Calculated properties

- CuMg30GaV16O72 (P3, trigonal): r2SCAN meta-GGA calculated band gap 1.1 eV
- Ag2CuAsSe4 (I-4, tetragonal): HSE06 hybrid DFT calculated band gap 0.4 eV